First-principles data

r2SCAN+rVV10 predicts that Rb2Er2PaTe6 (C2/m) has a formation energy of -1.47 eV per atom.

HSE gives ordered Na₂.₅Li₀.₅MnCO₇P (No. 6) a computed band gap of 5.06 eV.